DFT results

Crystal  Space group  Case  Method  Result
WFePt₆  C2/m, #12  -  DFT-r2SCAN  unsigned on-site spin magnetic moment (Fe, w/ SOC) 3.52 μ_B; spin contribution to the total magnetic moment with SOC 4.23 μB per formula unit
Co8MnS8  Fm-3m  -  DFT-r2SCAN  n(Co 3d) per atom summed over filled states 7.8; normalized first moment of the occupied Co 3d projected density of states about EF -2.16 eV; n(Mn 3d) per atom summed over filled states 5.4; normalized first moment of the occupied Mn 3d projected density of states about EF -3.42 eV; n(S 3p) per atom summed over filled states 4.6; normalized first moment of the occupied S 3p projected density of states about EF -5.36 eV
V₃WFe₂  Cmmm, #65  -  DFT-r2SCAN  ρλ figure of merit along the worst transport axis 12.4 ×10⁻¹⁶ Ω m²; spin polarization of the current -30 %
ZrPdCu₂  Pmmn, #59  -  DFT-r2SCAN  volume 14.9 Å^3/atom
SrSnS2F  P4/nmm  -  DFT-r2SCAN  density of states at the Fermi level 0.18 per eV per atom
Na₅Tb₄Si₄O₁₆F  I4̄, #82  -  DFT-r2SCAN  n(F 2p) per atom summed over filled states 5.6; mean energy of the filled fluorine 2p states measured from the valence band edge -3.27 eV
Ni₂PtSe₄  Fd3̄m, #227  -  DFT-r2SCAN  asymmetry parameter η of the Se EFG tensor 0.00
GdBiO4  P21/c  -  DFT-r2SCAN  electron effective mass m* 0.47 mₑ
Ru₄PdGa₅  P4/mmm, #123  99Ru Mössbauer spectrum  DFT-r2SCAN  average Mössbauer isomer shift (IS) referenced to ruthenium metal -0.60 mm/s
La2MgPd4Zn3  P-4m2  -  DFT-r2SCAN  single-crystal elastic constant C11 113 GPa; single-crystal elastic constant C12 72.7 GPa; single-crystal elastic constant C13 84.1 GPa; single-crystal elastic constant C33 119 GPa; single-crystal elastic constant C44 23.1 GPa; single-crystal elastic constant C66 24.4 GPa
Ca₂NbN₃  C2/c, #15  -  DFT-r2SCAN  splitting of the top two valence bands 0.77 eV
Zr₃GeC  Cmcm, #63  -  DFT-r2SCAN  density of states at the Fermi level 0.49 per eV per atom
LaScGa  P4/nmm, #129  -  DFT-r2SCAN  incompressibility 54 GPa
C10H10N4NiS4  C2/c  -  r2SCAN+rVV10  mh* (∥ b) 3.6 mₑ; effective hole mass 16° away from the [101] direction 11 mₑ; effective hole mass 24° away from the [101̄] direction 17 mₑ
Ce₂Te₄O₁₁  C2/c, #15  -  r2SCAN+U  valence band edge splitting ΔEv between spin channels 2.33 eV; CBM offset between the two spin channels 0.06 eV
Sr₄CaH₁₀  R3̄m, #166  -  DFT-r2SCAN  volume 16.0 Å^3/atom
CaLa₂Pt₉  R3̄m, #166  -  DFT-r2SCAN  volume 19.1 Å^3/atom
Cs₂LiTbCl₆  Fm3̄m, #225  -  r2SCAN+rVV10  electron DOS mass mde 3.3 mₑ; effective density of states at the conduction band edge at 300 K 1.5e+20 per cm³; CB1–CB2 separation 0.00 eV; hole mass 2.1 mₑ; mdh* 8.2 mₑ; 300 K effective density of valence-band states NV 5.8e+20 per cm³
Sc3NiPt2  P-3m1  -  DFT-r2SCAN  mean Bader atomic volume of scandium 10.3 Å³; mean Bader atomic volume of nickel 18.8 Å³; mean Bader atomic volume of platinum 26.4 Å³
Ni2MnGa  C2/m  -  DFT-r2SCAN  avg. Bader charge (Ni) -0.43 e; avg. Bader charge (Mn) 0.65 e; avg. Bader charge (Ga) 0.20 e
Sr₈PdBi₅  I4̄, #82  -  r2SCAN+rVV10  mean Bader atomic volume of strontium 22.0 Å³; mean Bader atomic volume of palladium 45.0 Å³; mean Bader atomic volume of bismuth 55.9 Å³
ZrRhAu₂  P4/nmm, #129  -  DFT-r2SCAN  reflectivity (450 nm) 52 %; reflectivity (550 nm) 52 %; reflectivity (633 nm) 47 %; reflectivity (650 nm) 47 %
Ni3RhZn4  Pmmm  -  DFT-r2SCAN  unscreened Drude plasma energy 4.95 eV; lowest principal unscreened plasma frequency 4.65 eV; lowest volume plasmon energy Ep 13.36 eV; localised surface plasmon Q factor (−ε1/ε2) for 633 nm light 0.39; solar absorptance of an opaque sample 39 %; visible transmittance T_vis at a film thickness of 10 nm 28 %
Nd(SO4)(OH)  P21/c  -  DFT-r2SCAN  single-crystal elastic constant C46 17.4 GPa
V3TeI4Cl3  Cm  -  r2SCAN+U+rVV10  local magnetic moment on Te -0.27 μ_B
Ti₃V₃Ir₂  Pmm2, #25  193Ir Mössbauer spectrum  DFT-r2SCAN  average Mössbauer isomer shift (IS) referenced to iridium metal 2.22 mm/s
C12H16Br2CuN4O2  P-1  -  DFT-HSE06  max. abs. magnetic moment per Cu atom (within atomic spheres) 0.65 μ_B
Y2ThRu3  P-3m1  -  DFT-r2SCAN  interband part of Im ε(ω) at a photon energy of 0.5 eV 48; interband part of Im ε(ω) at a photon energy of 0.75 eV 42; interband part of Im ε(ω) at a photon energy of 1 eV 32; interband part of Im ε(ω) at a photon energy of 1.25 eV 24; interband part of Im ε(ω) at a photon energy of 1.5 eV 17; interband part of Im ε(ω) at a photon energy of 2 eV 14
Tl₂PbHgCl₄  C2/m, #12  -  r2SCAN+rVV10  splitting of the top two valence bands 1.30 eV
LaZn₆Ga₂  P4/mmm, #123  -  DFT-r2SCAN  real permittivity ε′ at 633 nm -8.1; ε2 at 633 nm 34
BaIr₂Si₂  P2₁/c, #14  -  DFT-r2SCAN  shear modulus 49.4 GPa; elastic modulus 131 GPa; Poisson coefficient 0.33; mass per unit volume 9.33 g/cm^3; incompressibility K 129 GPa; universal anisotropy index A^U 0.77
Rh₃PdGe₂  Pmc2₁, #26  -  DFT-r2SCAN  unscreened Drude plasma energy 2.99 eV; lowest principal unscreened plasma frequency 2.38 eV; lowest volume plasmon energy Ep 22.13 eV; localised surface plasmon Q factor (−ε1/ε2) for 633 nm light 0.10; solar absorptance of an opaque sample 41 %; visible transmittance T_vis at a film thickness of 10 nm 24 %